First-principles data

Within DFT-r2SCAN, ordered Na0.75Li0.25NbO3 (space group C2) (-0.75% isotropic strain within the (001) plane) is found to have a hole mass (harmonic mean over directions) of 3.691 m_e, an energy relative to the unstrained cell of 1.207 meV/atom and a mean in-plane stress, positive in tension of -1.940 GPa.